1. CrUS3 in Pnma, no. 62: DFT-r2SCAN states at the Fermi level per eV per atom of its element (Cr 3d) 0.55, states at the Fermi level per eV per atom of its element (U 6d) 0.13, states at the Fermi level per eV per atom of its element (U 5f) 1.90, states at the Fermi level per eV per atom of its element (S 3p) 0.13
2. Bi2FeSbO8 in Cmmm, no. 65: r²SCAN+U states at Fermi level with spin-orbit coupling 0.22 per eV per atom
3. Bi2Cu3O8 in P2_1/c, no. 14: r²SCAN+U states at Fermi level with spin-orbit coupling 0.34 per eV per atom
4. Ba3As4O in P2_1/c, no. 14: r²SCAN+rVV10 shifted to the HSE06 gap refractive index at long wavelengths 3.03, electronic permittivity 9.15, refractive index at 589 nm 3.46, birefringence at long wavelengths 0.512, birefringence at 589 nm 0.869, onset of direct absorption at 1 per μm 1.05 eV
5. germane in P2_12_12_1, no. 19: DFT-HSE06 calculated band gap 7.22 eV
6. Zn2Ta2O7 in C2/c, no. 15: DFT-r2SCAN nearest neighbours (Ta–O) 1.81 Å, nearest neighbours (Zn–O) 1.91 Å
7. C24H22CuN4O10S2 in P-1, no. 2: r²SCAN+rVV10 mean Bader basin volume (N) 13.0 Å³, mean Bader basin volume (H) 4.8 Å³, mean Bader basin volume (Cu) 9.4 Å³, mean Bader basin volume (C) 9.8 Å³, mean Bader basin volume (O) 17.3 Å³, mean Bader basin volume (S) 5.1 Å³
8. YMg5Rh in Cmcm: DFT-r2SCAN permittivity at 633 nm (ε1) -12, permittivity at 633 nm (ε2) 16
9. La3Mg3AuIn2 in P-62m: DFT-r2SCAN bulk modulus 51 GPa
10. VMnRuGa in P4mm, no. 99: DFT-r2SCAN site moments (V) -1.39 μB, site moments (Mn) 3.29 μB, site moments (Ru) 0.35 μB, site moments (Ga) -0.04 μB
11. Au3InSn in Pmmn: DFT-r2SCAN elastic constant (C11) 79.5 GPa, elastic constant (C12) 76.9 GPa, elastic constant (C13) 76.5 GPa, elastic constant (C22) 167 GPa, elastic constant (C23) 83.7 GPa, elastic constant (C33) 109 GPa
12. Zr6Ga2C in P2_1/c, no. 14: DFT-r2SCAN (remark: metallic, and in good metals electrons carry most of the heat) bulk over shear modulus 2.00, longitudinal sound speed 5.23 km/s, transverse sound speed 2.86 km/s, mean sound speed 3.19 km/s, Debye temperature 351 K, minimum lattice thermal conductivity 0.83 W/(m K)
13. CsAg5Cl8 in P-1: r²SCAN+rVV10 shifted to the HSE06 gap refractive index at long wavelengths 4.44, electronic permittivity 19.8, refractive index at 589 nm 1.31, birefringence at long wavelengths 3.227, birefringence at 589 nm 1.109, onset of direct absorption at 1 per μm 0.50 eV
14. Y3Rh8Pd in R3m, no. 160: DFT-r2SCAN density 9.71 g/cm³
15. BiAuIn4Se8 in R3m: r²SCAN+rVV10 volume 26.9 Å³/atom
16. EuPt2As2 in P4/nmm, no. 129: DFT-r2SCAN nearest neighbours (Pt–As) 2.46 Å, nearest neighbours (Eu–As) 3.31 Å